DFT results

Task: estimate the HSE result for Ga2NAs (space group Pm).
Answer: density of states within about 0.4 eV of the Fermi level 0.058 states/eV per atom

Q: What does HSE give for the (100) face of CLa<sub>6</sub>N<sub>2</sub> (space group No. 2) (10.7 Å film) (remark: doubtful: it includes the strain energy of another functional's geometry)?
A: The surface energy is 0.72 J/m².

Task: estimate the BEEF-vdW result for C substituting for N (site 1 of 5) in Hf3TiN4 (space group C2/m) (1 in 24) (remark: doubtful: it includes the strain energy of another functional's geometry).
Answer: substitution energy 1.13 eV

Task: estimate the HSE result for the (101) face of Ga<sub>4</sub>Mn<sub>2</sub>Y (space group No. 139) (4.0 Å film).
Answer: work function 4.55 eV

Task: estimate the r²SCAN+D3(BJ) result for a 2D sheet of GaIn<sub>3</sub>SSe<sub>3</sub> (space group No. 26) (2 layers).
Answer: calculated smallest direct gap 1.635 eV

Q: What does PET-OMat-S (machine-learned potential) give for a neutral Zn-on-Cu antisite (site 2 of 2) in Cu4ZnAl3 (space group Pmma) (32-atom cell, from the pure elements)?
A: The formation energy is 0.58 eV.

Q: What does vdW-DF2 give for ordered Ta<sub>0.8</sub>Nb<sub>0.2</sub>Mo (space group No. 123)?
A: The density of states within about 0.2 eV of the Fermi level is 0.676 states/eV per atom.

Task: estimate the GGA-PBEsol result for the neutral iridium vacancy in CaGaIr<sub>2</sub>Y (space group No. 5) (35-atom cell, from the pure elements).
Answer: formation energy 1.63 eV

Task: estimate the HSE result for MnV5B8 (space group C2).
Answer: magnetic moment 0.23 μB per atom

Task: estimate the HSE result for the (11-20) face of GePdPt (space group No. 156) (4.1 Å film).
Answer: work function 4.88 eV

Q: What does r²SCAN give for Hf substituting for Ca in Ca2YAu2AgIn3 (space group Cm) (1 in 6)?
A: The substitution energy is 0.91 eV.

Task: estimate the r²SCAN result for an antimony substitutional on silicon in langasite-type Fe<sub>3</sub>NbO<sub>14</sub>Si<sub>2</sub>Sr<sub>3</sub> (1 in 6) (remark: not the ground state).
Answer: net spin moment of the cell 44 μB and largest spin moment on one atom 3.871 μB